Computed values

PBEsol run on PdIrCo4Pt2 (space group #13), 2 + 2 superlattice finished: magnetic moment per atom = 1.06 μB/atom
LDA run on WFe2Al (space group Fm-3m) finished: magnetic moment per atom = 0.20 μB/atom
PBE+U run on HfMoV2O8 (space group #21), 1 + 1 superlattice finished: magnetic moment per atom = 0.33 μB/atom
PBE run on CoRh (space group #129), 4 + 4 superlattice finished: magnetic moment per atom = 0.93 μB/atom
LDA run on CoO2 (cobalt(IV) oxide), freestanding sheet, two layers, parallel, O over Co finished: magnetic moment per atom = 0.29 μB/atom
PBE+D3(BJ) run on VSnSe4 (space group #10) finished: magnetic moment per atom = 0.13 μB/atom
r2SCAN run on FeCo2 (space group #187) finished: magnetic moment per atom = 2.08 μB/atom
LDA+U run on CoZnOTe (space group P3m1) finished: magnetic moment per atom = 0.66 μB/atom
LDA+U run on CoBr2 (cobalt dibromide), freestanding sheet finished: magnetic moment per atom = 1.00 μB/atom
PBEsol run on MnCoRu2O6 (space group #146), 1 + 1 superlattice (remark: not the ground state) finished: magnetic moment per atom = 0.51 μB/atom
PBE run on LaCoNiGe2 (space group #129), 1 + 1 superlattice (remark: doubtful) finished: magnetic moment per atom = 0.15 μB/atom
PBE+D3(BJ) run on VPO3, freestanding sheet, two layers, turned 180°, O over O (remark: doubtful: the cells may be in different spin or electronic states, so their differences needn't come from the stated change) finished: magnetic moment per atom = 0.60 μB/atom
PBE+D3(BJ) run on Cr2S2Se, sheet (remark: doubtful: the cells may be in different spin or electronic states, so their differences needn't come from the stated change) finished: magnetic moment per atom = 1.20 μB/atom
PBE run on CoPtPdNi (space group #47) finished: magnetic moment per atom = 0.86 μB/atom
LDA run on Ta2WCo (space group Fm-3m) finished: magnetic moment per atom = 0.21 μB/atom
r2SCAN run on CoIrNi2Cu4 (space group Pm), 1 + 1 superlattice finished: magnetic moment per atom = 0.46 μB/atom